monoclinic gallium(III) sulfide in Cc, No. 9 by HSE12 -> theoretical bandgap energy 3.34 eV; vs measured: band gap = 2.8 eV
CsKAuP in P21/m, at 2 GPa by r2SCAN meta-GGA -> largest Au–ligand distance in the first coordination shell 2.398 Å, ΔV/V -7.468 %
BeSe in P4/nmm by HSE06+BSE -> refractive index n at 589 nm with electron-hole interaction 2.518
2H-vanadium diselenide by rVV10 -> mean atomic volume 21.1 Å³/atom
MgIrGa in I4mm, No. 107 by HSE06 hybrid DFT (remark: doubtful: differences from other cells or methods may come from unequal k-meshes, smearings or other settings) -> min. optical phonon freq. at Γ (imag. as negative) 172.5 cm-1
In₄AsPSb₂ in Cm, No. 8, +1.2% shear strain between [010] and [100] by r2SCAN meta-GGA (remark: doubtful: the gap is so narrow that the bands may be crossed or inverted) -> theoretical bandgap energy 0.02 eV
Ta₂IrAl₃ in P6₃/mmc, No. 194 by r2SCAN meta-GGA -> phonon contribution to the basal-plane electrical resistivity at room temperature 62.82 uOhm cm, c-axis resistivity due to electron-phonon scattering at room temperature 29.11 uOhm cm, electron-phonon coupling parameter 0.475, mean free path of electrons at room temperature 4.172 nm
CrFeSe₂ in P4̄m2, No. 115 by rVV10 (remark: not the ground state) -> mean atomic volume 19.4 Å³/atom
BaSrRhGe in R3m, No. 160 by GGA-PBEsol -> intrinsic resistivity at 300 K 97.3 uOhm cm
Ta₅Nb in P4/mmm, No. 123 by r2SCAN meta-GGA -> ΔH_f 0.00 eV/atom
Ir₃Si₂ in P3̄m1, No. 164 by GGA-PBEsol -> intrinsic resistivity at 300 K 4.0 uOhm cm
Hf₂TaIr in P4/mmm, No. 123 by r2SCAN meta-GGA -> min. optical phonon freq. at Γ (imag. as negative) 104.0 cm-1
NaCl-type barium telluride, -0.75% biaxial strain in the (001) plane by PET-MAD-S 1.6+D3(BJ) (machine-learned potential) -> lattice thermal conductivity (κ_xx + κ_yy + κ_zz)/3 at room temperature 9.663 W/mK, phonon thermal conductivity perpendicular to the c-axis at room temperature 10.09 W/mK, c-axis lattice thermal conductivity at room temperature 8.802 W/mK, average lattice thermal conductivity of the isotopically pure crystal at room temperature 9.944 W/mK
AgSn₂ in R3̄m, No. 166 by r²SCAN+rVV10 -> density of states within about 0.2 eV of the Fermi energy 0.441 states/eV per atom, polarization-averaged intraband plasma energy 8.102 eV, basal-plane Drude plasma energy ħω_p 8.476 eV, Drude plasma frequency for light polarized along c 7.295 eV, direction-averaged ρλ 9.511 10⁻¹⁶ Ω m², ρλ figure of merit for basal-plane transport 8.745 10⁻¹⁶ Ω m²
Ga₂TeSe in Pm, No. 6 by PET-OMAD-S+D3(BJ) (machine-learned potential) -> mean atomic volume 25.4 Å³/atom
Ca₂YS₃ in P3̄m1, No. 164, +3% uniaxial strain along [0001], other dimensions held by HSE06 hybrid DFT -> theoretical bandgap energy 0.00 eV
GaPOS₃ in P1, No. 1, +1.2% uniaxial strain along [001] by r2SCAN meta-GGA -> min. optical phonon freq. at Γ (imag. as negative) 93.27 cm-1, orientationally averaged electronic relative permittivity ε_r,∞ 4.390, orientationally averaged refractive index in the long-wavelength limit 2.095
strontium hafnate in Cmcm, No. 63, +2% biaxial strain in the (001) plane by HSE06 hybrid DFT -> theoretical bandgap energy 5.61 eV; vs measured: unstrained SrHfO3 (cubic perovskite, Pm-3m): band gap = 6.1 eV
NdCuSi in P63/mmc by PBEsol+U -> density of states within about 0.2 eV of the Fermi energy 0.501 states/eV per atom, spin polarization around the Fermi energy 42.02 %, largest single-site spin moment (m_max) 3.030 μB
TaTi₃C₂N₂ in I4/mmm, No. 139 by HSE06 hybrid DFT -> mean atomic volume 9.9 Å³/atom
YBO₂S in Cmc2₁, No. 36 by DSH -> theoretical bandgap energy 5.31 eV
Sc₆Ga₂N in Fm3̄m, No. 225, -0.5% biaxial strain in the (001) plane by AM05 -> theoretical bandgap energy 0.00 eV
AgAl₆ in C2/m, No. 12 by HSE06 hybrid DFT -> K_0 85 GPa
SrCaLi₂P₂ in P3̄m1, No. 164 by GGA-PBEsol -> min. optical phonon freq. at Γ (imag. as negative) 110.0 cm-1, orientationally averaged electronic relative permittivity ε_r,∞ 8.601, orientationally averaged refractive index in the long-wavelength limit 2.933